DFT results

With r²SCAN, we obtain for fluorine solute at the Σ3[1-10](112) symmetrical tilt grain boundary in body-centered cubic tantalum (replacing Ta at the most compressed boundary site, coverage of one solute atom per 0.80 nm²) (remark: this method missed its lab check; the solute relaxes over 1 Å off that site) a solute segregation energy, referenced to an interstitial site in bulk Ta (negative values favour segregation) of 0.91 eV.